Simulation summary

When V3Mn (Pm-3n, cubic) is calculated with DFT (PBE), the mass density is 6.78 g/cm^3, the signed distance to the hull of all other phases (positive above) is 30 meV per atom, the energy of cohesion is 5.13 eV per atom and the total density of states (TDOS) at E_F is 1.00 per eV per atom.

When TiClF3 (C2/m, monoclinic) is calculated with r²SCAN+rVV10, the mass density is 2.83 g/cm^3, the signed distance to the hull of all other phases (positive above) is 9 meV per atom and the energy of cohesion is 4.99 eV per atom.